Simulation summary

reaction AlH2(EtCp)* → AlH(EtCp)* + H* on Al/Co-terminated CoAl(110)
functional: RPBE//rev-vdW-DF2
remark: this method puts whole depositions too far uphill
reaction energy (each species adsorbed separately): 0.04 eV

c-[C(CHCH$_3$)CHCHCHCH]* + O* → c-[C(CHCH$_2$)CHCHCHCH]* + OH* on Ru(0001)
functional: optB88-vdW//rev-vdW-DF2
remark: not checked against measurements
reaction energy (each species adsorbed separately): 0.43 eV